Computed values

formula	space group	functional	remark	highest phonon wavenumber at q = 0 (without LO–TO splitting) [cm^-1]
ZrN (zirconium nitride)	No. 194	DFT (PBEsol)	without LO-TO splitting	640